Computed values

compound	case	functional	remark	molecular adsorption energy (negative if bound) [eV]
clean C54-TiSi₂(001)	H2O adsorbed on a full inhibitor layer of acetic acid (bound by AcOH → C2H3O2* + H*; 3.2 per nm²), 1.57 nm² cell	optB88-vdW//r²SCAN+rVV10	r2SCAN+rVV10 missed its lab check on layers' densities and losses; includes a rearrangement of the surface; the slab has a lower form	-0.85
bare Pt(111) surface	tris(acetylacetonato)ruthenium adsorbed, 1.67 nm² cell	optB88-vdW//r²SCAN+rVV10	not checked against measurements; its electronic state is in doubt; the adsorbed molecule has a nearly broken bond	-2.41
bare W(110) surface	H2O adsorbed on a full inhibitor layer of 1,3-dimethylimidazol-2-ylidene (bound by IMe → C5H7N2* + ½ H2; 3.4 per nm²), 1.48 nm² cell	rev-vdW-DF2//r²SCAN+rVV10	r2SCAN+rVV10 missed its lab check on layers' densities and losses	-0.32
H-terminated 4H-SiC(0001) (one H per surface Si atom)	tricarbonyl(2,3-dimethylbutadiene)ruthenium adsorbed, 0.98 nm² cell	rev-vdW-DF2//r²SCAN+rVV10	not checked against measurements; on the hexagonally stacked one of this polytype's two terraces	-0.42
AlN(0001), with NH2 on three in four of the top Al atoms and NH3 on the rest, carrying the product of RuCpEt(CO)2 → Ru(C5H5)Et(CO)* + CO	H2 adsorbed, 1.00 nm² cell	HSE06-D3(BJ)//r²SCAN+rVV10	not checked against measurements; the polar slab has an unscreened field; the precursor's own reaction is doubtful	-0.10
amorphous Si3N4 with 4.3 NH2 and 4.3 NH per nm²	(cyclopentadienyl)tris(dimethylamido)hafnium adsorbed on a full inhibitor layer of butanoic acid (bound by nPrCOOH + NH2* → C4H7O2* + NH3; 4.3 per nm²), less one molecule per cell,, 1.16 nm² cell	optB88-vdW//r²SCAN+rVV10	not checked against measurements; one patch of a glass that a learned potential made; the slab has a lower form	-1.13
amorphous-like RuO₂ layer on Ru(0001) with 3.8 surface OH per nm² (modelling Ru's native oxide)	tricarbonyl(1,3-cyclohexadiene)ruthenium adsorbed, 1.57 nm² cell	optB88-vdW//r²SCAN+rVV10	not checked against measurements; a lower, reacted state exists; its electronic state is in doubt; one patch of a glass that a learned potential made	-1.06
Si₀.₅Ge₀.₅(100) surface with each dimer's Si bearing OH and its Ge bearing H, on alternate sides of the dimer row	MoOCl4 adsorbed, 1.22 nm² cell	rev-vdW-DF2//r²SCAN+rVV10	not checked against measurements; an electron probably moves on adsorption; one random arrangement of the alloy	-1.57
bare Cu(111) surface	bis(diethylamino)silane adsorbed on a full inhibitor layer of butanethiol (bound by BuSH → C4H9S* + ½ H2; 6.1 per nm²), less one molecule per cell,, 1.48 nm² cell	rev-vdW-DF2//r²SCAN+rVV10	not checked against measurements	-0.57
bare Ru(0001) surface	tricarbonyl(trimethylenemethane)ruthenium adsorbed on a full inhibitor layer of butylsilane (bound by SiH3(nBu) → SiC4H10* + H2; 6.3 per nm²), 1.57 nm² cell	optB88-vdW//r²SCAN+rVV10	not checked against measurements; the reference layer relaxed to a lower form	-0.49
(101) surface of α-cristobalite SiO₂ with 4.9 single Si-OH groups per nm²	HfCl4 adsorbed on a full inhibitor layer of (dimethylamino)trimethylsilane (bound by SiMe3(NMe2) + H* → SiC3H9* + C2H7N; 2.5 per nm²), 1.63 nm² cell	rev-vdW-DF2//r²SCAN+rVV10	not checked against measurements	-0.32
amorphous MoO3 with 4.1 OH per nm² (a model of molybdenum's native oxide), carrying the product of O-H* + Mo(NtBu)2(NMe2)2 → O-Mo(NtBu)2(NMe2)* + HNMe2	H2 adsorbed, 1.46 nm² cell	rev-vdW-DF2//r²SCAN+rVV10	not checked against measurements; one patch of a glass that a learned potential made	-0.10